Calculated properties

1. Ga2AlScO6 in Cm: DFT-PBE (remark: doubtful: it includes the strain energy of another functional's geometry) E_mix (ref. ScGa3O6 and ScAl3O6, both Cm) 2.213 meV atom⁻¹